Computed values

F at the symmetric [1-210] tilt grain boundary with (10-12) boundary plane in hcp Ru, on the most open Ru site of the GB, 1 solute/0.69 nm² by r²SCAN (remark: this method missed its lab check) -> energy change on moving the solute from a substitutional site in bulk Ru to the segregation site -0.80 eV